Simulation summary

With GFN1-xTB (tight binding), we obtain for fluorite-type cobalt disilicide (Fm-3m, #225) (-0.5% biaxial strain in the (111) plane) a lowest Γ-point phonon frequency excluding acoustic modes (imaginary reported as negative) of 310.8 cm-1.
Calculations on MgZn<sub>2</sub>Se<sub>3</sub> (Imm2, #44) with LAK yield a directionally averaged hole effective mass (harmonic mean) of 0.409 mₑ.